Computed values

optPBE-vdW gives LuH2Br (space group R-3m) a lowest zone-center optical phonon frequency (negative if imaginary) of 43.69 1/cm.

r²SCAN gives ZnRh2Ba2 (space group Immm) a unit cell dimension a of 4.229 Å, a lattice parameter b of 6.074 Å, a lattice parameter c of 9.594 Å, a density of 7.357 g/cm³ and a mean NN distance of 2.824 Å.

HSE06 predicts that Ga4NP2Bi (space group Pmm2) has an electronic DOS in a window of about ±0.2 eV centered on the Fermi energy of 0.154 states/eV per atom.

HSE06 gives LiY2RuO6 (space group P21/c) (remark: not the ground state) a magnetization M of 0.3 μB/atom.

PBEsol predicts that Sc6Sn2N (space group Fm-3m) has a bulk modulus of 87 GPa.

r²SCAN gives strontium hexafluorotitanate (space group R-3m) (-2.25% biaxial strain parallel to (0001), zero out-of-plane strain) a mean NN distance of 1.948 Å, a shortest Ti–X distance (X in the first shell) of 1.859 Å and a maximum distance from Ti to its first-shell neighbors of 1.859 Å.

vdW-DF-cx gives Al3CuRuPt (space group Pmm2) a volume per atom of 16 Å³/atom.

HSE06+D3(BJ) predicts that As4S3O (space group P1) has a volume per atom of 21 Å³/atom.

EAM (force field) predicts that Au2Pd3Zr (space group Cmmm) (ε_biax = -1% in the (001) plane) (remark: without LO-TO splitting) has an ω_max(Γ) of 196 1/cm.

r²SCAN gives Pt2NaSe3 (space group R-3m) a lowest zone-center optical phonon frequency (negative if imaginary) of 61.91 1/cm, a κph(300 K) perpendicular to the c axis of 3.364 W/m·K and a lattice thermal conductivity κL along c at 300 K of 0.518 W/m·K.

rev-vdW-DF2 predicts that CdAgAu2 (space group P4/mmm) has an electronic DOS in a window of about ±0.4 eV centered on the Fermi energy of 0.289 states/eV per atom.

PBEsol gives KClF6 (space group R-3) (+2.25% strain along the [11-20] axis, no transverse cell relaxation) a lowest zone-center optical phonon frequency (negative if imaginary) of 31.02 1/cm, a one-third of the trace of the high-frequency dielectric tensor of 2.409 and a zero-frequency electronic refractive index (directional average) of 1.552.

HSE06 gives NbZr2ScO8 (space group I-4) an E_form of -3.4 eV atom⁻¹.

HSE06 gives Ga3ScZn2O8 (space group R-3m) (same cell size and shape as Zn2AlGa3O8) a theoretical min. direct gap of 4.890 eV.

HSE12s gives PtAl4Si (space group P4/mmm) a bulk modulus of 114 GPa.

HSE06 gives Ta5Co (space group P2/m) a theoretical band-gap energy of 0.0 eV.

r2SCAN+D3(BJ) gives BaHOAt (space group C2/m) a one-third of the trace of the high-frequency dielectric tensor of 3.421 and a zero-frequency electronic refractive index (directional average) of 1.850.

PBEsol+D3(BJ) predicts that Ag2Sb2O7 (space group C2/m) has an electronic DOS in a window of about ±0.4 eV centered on the Fermi energy of 0.326 states/eV per atom.

PBEsol predicts that Li4Ge4AsP3 (space group R3m) has a harmonic mean of the directional hole effective masses of 0.433 m0, a G_VRH of 26.48 GPa, an E_Hill of 64.57 GPa, a C11 of 116.6 GPa, a C12 of 25.67 GPa and a C13 of 20.28 GPa.

HSE06 predicts that Ir5Ru (space group Cmmm) has an electronic DOS in a window of about ±0.2 eV centered on the Fermi energy of 0.637 states/eV per atom.

LDA gives Hg4SSe2Te (space group C2/m) (same cell size and shape as Sn4SSe2Te) an electronic DOS in a window of about ±0.2 eV centered on the Fermi energy of 0.430 states/eV per atom.

PET-OMAD-S (machine-learned potential) predicts that Nb2Ta2Zr (space group C2/m) has a bulk modulus of 139 GPa.

MACE-MPA-0 (machine-learned potential) gives Sn2CdZnO6 (space group R3) a vt (polycrystal) of 3.177 km/s and a Debye temperature ΘD from the average sound velocity of 458.2 K.

LDA (VWN) gives Rb2CsAt3 (space group P-3m1) a CBM effective mass of 0.27 m0.